Calculated properties

formula  space group  functional  result
KO3SeTl  P-3m1  DFT (r2SCAN)  Se–O nearest-neighbor distance 1.70 angstrom; K–O nearest-neighbor distance 2.62 angstrom; Tl–O nearest-neighbor distance 3.08 angstrom
Al2O3  P2_1/m  DFT (r2SCAN)  Al–O nearest-neighbor distance 1.71 angstrom